Computed values

HSE06 on r2SCAN geometries predicts that an O atom (bonded to 2 In and 2 Ga; 3.34 Å from the defect) at interstitial H (charge +1; as a hydroxyl; nearest metals In at 2.7 Å, In at 2.7 Å, In at 2.8 Å, In at 3.2 Å and Ga at 3.4 Å) in amorphous mixed oxide of indium, gallium and zinc in the atomic proportions 2:1:1 (remark: such values missed their lab check; a learned potential made the glass) has a quadrupole coupling C_Q of ¹⁷O of -2.50 MHz.
RPBE//rev-vdW-DF2 gives the reaction SiH2F2* → SiH2F* + F* on Si-terminated C49-TiSi2(021) (axes a < c < b) (remark: the reactant is unbound in this method, so this means little) an activation barrier from the adsorbed reactant of 0.80 eV.
transition-state theory on optB88-vdW//r2SCAN+rVV10 gives the reaction Si(NCO)4 → Si(NCO)3* + NCO* on clean (110) surface of molybdenum (in-plane cell area 1.12 nm², pressure of the gas 10 Pa) (remark: r2SCAN+rVV10 missed its lab check on sticking probabilities; the product can fall back, so it assumes a further step that takes 1 s) a log10 of the net rate per site in s⁻¹, ignoring competing reactions (150 °C) of -1.4, a log10 of the net rate per site in s⁻¹, ignoring competing reactions (250 °C) of -1.0, a log10 of the net rate per site in s⁻¹, ignoring competing reactions (350 °C) of -0.8 and a log10 of the net rate per site in s⁻¹, ignoring competing reactions (450 °C) of -0.6.
HSE06 hybrid DFT gives a substitutional silver impurity at the titanium site in anatase (titanium dioxide) (μi = μi(pure element) for every species) (remark: a hybrid suits this metal reservoir poorly; not checked against measurements) a formation energy with Fermi level at valence band top (charge -3) of 18.72 eV.
ωB97M-V//ωB97X-D3(BJ) predicts that the gas-phase dissociation Co(MeCp)(CO)2⁺ → Co(MeCp)(CO)⁺ + CO (remark: not checked against measurements; the double hybrid and the other functionals disagree; a ground state's spin is unsure) has a dissociation energy at 0 K of 1.49 eV.
DD-r2SCAN gives a complex of a substitutional germanium impurity at the zirconium site and a native oxygen interstitial in m-zirconium dioxide (minimum-energy configuration at every charge state) (remark: not checked against measurements) a transition level above valence band (+1/0) of 1.60 eV, a pressure coefficient of the transition level's height above the valence band (+1/0) of 51 meV/GPa and a pressure coefficient of the transition level's depth below the conduction band (+1/0) of -49 meV/GPa.
rev-vdW-DF2 gives the surface reaction Al(N(CH3)2)2(ads) + Ta(CH3)3Cl2(ads) → Al(N(CH3)2)2Cl(ads) + Ta(CH3)3Cl(ads) on Al-terminated Al3Ta(110) (remark: the program warned about an electronic state) a Ta-Cl distance in the transition state (breaking bond) of 3.17 Å, a Al-Cl distance in the transition state (forming bond) of 3.75 Å, a magnitude of the transition state's imaginary frequency (rigid slab) of 74 cm-1 and a zero-point correction to the forward barrier of 0.08 eV.
HSE06 hybrid DFT predicts that N on O's site in amorphous In-Ga-Zn oxide (In:Ga:Zn = 1:1:4) (remark: a learned potential made the glass; not checked against measurements, and a related check on crystals missed; a single hole may be bound too weakly) has a standard deviation over sites of the effective correlation energy U of 0.61 eV.
ωB97X-D3(BJ) gives gaseous AlMe3(NHMe2)⁺ (doublet, cation of: (dimethylamine)trimethylaluminium) a highest Hirshfeld spin population on one methyl ligand of 0.77 and a Hirshfeld spin population on the dimethylamine ligand of 0.01.
ωB97M(2)//PBE0-D3(BJ) predicts that the gas-phase reaction TaBr5 → TaBr4 + Br (remark: not checked against measurements) has a reaction enthalpy at 298 K of 275.5 kJ/mol.
RPBE//rev-vdW-DF2 predicts that the dissociation of adsorbed HCOOH into adsorbed COOH and H on CO-precovered Rh(111) (6.0 CO per nm²) (1.01 nm² of surface per periodic cell) (remark: any barrier to entering the layer is left out) has an energy of the transition state relative to the gas-phase reactant of 0.56 eV.
ωB97X-D3(BJ) gives the abstraction Nb(CH3)3Cl2(g) + H(g) → Nb(CH3)3Cl(g) + HCl(g) a reaction entropy at 298 K and 1 bar of 70.7 J/(mol K) and a zero-point contribution to the reaction enthalpy of 5.4 kJ/mol.
ωB97M-V//ωB97X-D3(BJ) predicts that the unimolecular decomposition Sc(SiH3)Cl2⁻ → Cl⁻ + Sc(SiH3)Cl in vacuum (remark: not checked against measurements; unsure, as CCSD(T) disagrees) has a dissociation energy at 0 K of 3.52 eV.
r2SCAN+rVV10 on rev-vdW-DF2 geometries predicts that Bi single atom on defective free-standing 1H-TaS2 monolayer with one missing Ta atom (remark: not checked against measurements; leaving the opening costs more; noisy, as this method makes the sheet falsely magnetic) has a barrier to pass through the sheet from where it lands of 1.18 eV.
rev-vdW-DF2 gives *AlH2(CH2CHCH2) → *AlH(CH2CHCH2) + *H on the Al/Co-terminated CoAl(110) facet (remark: this method missed its lab check) an activation barrier from the adsorbed reactant of 0.01 eV and an energy of the transition state relative to the gas-phase reactant of -3.57 eV.
scalar-relativistic r2SCAN gives the aluminum–gold neutral-atom pair in isolation (spin treatment: unrestricted, state: lowest found) (remark: spin-contaminated, so the true ground state's may differ) a net number of unpaired spins (1 Å apart) of 2.